PBEsol run on LuScTiCo3 (C2/m, no. 12) finished: density = 8.440 g/cm³, mean distance to the nearest neighbour = 2.561 Å, lattice constant a = 8.752 Å, lattice constant b = 6.087 Å, lattice constant c = 6.919 Å, β of the conventional cell = 108.3 °
rev-vdW-DF2 run on ZrS2 (R-3m, no. 166), -1.5% equibiaxial strain in (0001) finished: energy relative to the unstrained cell = 5.311 meV/atom, mean in-plane stress, positive in tension = -2.398 GPa
HSE12s run on VAl2 (Cmmm) finished: elastic Debye temperature = 608.4 K
PBEsol run on RbK2NaBr4 (P2/m), +3% biaxial strain in the (001) plane finished: volume = 35 Å³ per atom
HSEsol run on MgNbCo2 (P4/mmm) finished: computed band gap = 0.0 eV
HSE06 run on CdHg2ZnTe4 (Pmm2) finished: mean electron effective mass = 0.06 electron masses
r2SCAN run on In2Au3Sb5 (R3m, no. 160), using the In2Ga3Sb5 cell parameters finished: density of states within about 0.2 eV of the Fermi level = 0.573 states/eV per atom
PBEsol run on Ba2MnZn2As2O2 (I4/mmm, no. 139), -1% equibiaxial strain in (001) finished: lowest optical phonon at the zone centre (negative if imaginary) = 64.75 cm⁻¹
r2SCAN run on CsBe4P3 (P4/mmm, no. 123) (remark: doubtful) finished: mean electron effective mass = 0.36 electron masses
PBEsol run on ordered Ti2Mo0.5W0.5Al3 (C2/m, no. 12) finished: volume = 15 Å³ per atom
vdW-DF3-opt1 run on ZnInNO (Pmc2_1, no. 26) finished: volume = 14 Å³ per atom
PBEsol run on Al3BP3As (Pmm2, no. 25) finished: transverse speed of sound in a polycrystal = 4.288 km/s, elastic Debye temperature = 536.8 K